Simulation summary

Formula  System  Functional  Remark  Core-level Al 2p3/2 binding-energy shift (relative to the substrate's own line) [eV]
AlN(0001) with 75% F coverage relative to the top-layer Al sites  surface Al atom (bonded to F and 3 N; 1.7 Å below the adsorbate-free surface's top heavy atom) beside intact adsorbed acetic acid, coverage 1.00 × 10¹⁴ cm⁻²  PBEsol ΔSCF on r2SCAN+rVV10 geometries  its lab check passed, but had no case like this; the slab has an unscreened polarization field; the slab's own field lowers the top's lines by roughly 0.55 eV against the substrate's; a bond of the surface opens  -0.31
hydroxylated α-Al2O3(0001), with 15.3 bridging OH per nm²  Al atom (in C2H5Al; bonded to 2 C, and to 2 O of the surface) of the adsorbed product of the step O-AlMe2* + O → O-AlMe(CH2)* + OH (earlier: AlMe3 monomer binds at O-H and loses Me as CH4), coverage 0.73 per nm²  HSE06 ΔSCF on r2SCAN+rVV10 geometries  its lab check passed, but had no case like this; the product may have lower forms  -0.22